Mn5 Sn1 (space group Cmmm) by PET-OMat-S (machine-learned potential) => bulk modulus 109 GPa